DFT results

[HSE] SrV2O6 in Pnma: computed direct band gap = 4.35 eV, computed SOC-corrected band gap = 4.33 eV
[HSE] ScGaAl2O6 in Pna21: computed direct band gap = 6.02 eV
[HSE06+D3] SO2 in Aea2: computed direct band gap = 5.04 eV, D_calc = 1.96 g/cm^3, E_hull (compound itself excluded from the hull) = -21 meV per atom [measured: SO2 (phase not stated): density = 1.928 g/cm³ (82 K)]
[HSE] ZnMnSe2 in P-4m2: computed direct band gap = 2.74 eV, computed SOC-corrected band gap = 2.66 eV, D_calc = 4.72 g/cm^3, E_hull (compound itself excluded from the hull) = 9 meV per atom [measured: Zn0.5Mn0.5Se (alloy, wurtzite, P63mc): density = 4.7869 g/cm³ (X-ray density, X-ray diffraction)]
[HSE] tetragonal In2AsP in P-4m2: computed direct band gap = 0.89 eV
[HSE] triclinic Ag(C3H4N2)2(BF4) in P-1: computed direct band gap = 4.92 eV
[HSE] triclinic PdS2Cl6 in P-1: computed direct band gap = 2.86 eV
[HSE] SrWO4 in I41/amd: computed direct band gap = 6.13 eV